Simulation summary

Task: estimate the HSE06 on r²SCAN geometries result for a Ga atom (bonded to 4 O; 3.08 Å from the defect) at interstitial H (charge -1; as H on metal; nearest metals Zn at 1.8 Å, In at 2.0 Å, Zn at 2.1 Å, Ga at 3.1 Å and Ga at 3.4 Å) in amorphous InGaZnO4 (cooled at 3 K/ps) (remark: such values missed their lab check; a learned potential made the glass; usually not the lowest form at this charge; includes a lasting rearrangement of the glass).
Answer: ⁷¹Ga NMR quadrupolar coupling parameter C_Q -18.4 MHz